Compound; Case; Theory; Remark; Result
one antimony atom incorporated on the titanium sublattice of TiSi at 0.4 Å below the Si/Ti-terminated (210) face; axis convention b < c < a, Sb does not stay on the substitutional site; rev-vdW-DF2; -; "Sb height above the topmost atoms of the clean surface 1.25 Å; displacement Δr of Sb from its nominal lattice site 2.13 Å; distance between Sb and the closest Si atom 2.63 Å; distance between Sb and the closest Ti atom 2.80 Å; partial charge on Sb from Bader analysis -0.09 e; maximum host-atom displacement 0.24 Å"
Sb in place of one Ta atom 0.6 Å below the N-terminated ε-TaN(10-11) surface; Sb relaxes off the site; rev-vdW-DF2; metastable, as a structure with a displaced host atom lies lower; "Sb height above the topmost atoms of the clean surface 0.69 Å; displacement Δr of Sb from its nominal lattice site 1.56 Å; distance between Sb and the closest N atom 2.11 Å; distance between Sb and the closest Ta atom 2.98 Å; partial charge on Sb from Bader analysis 0.56 e; maximum host-atom displacement 0.12 Å"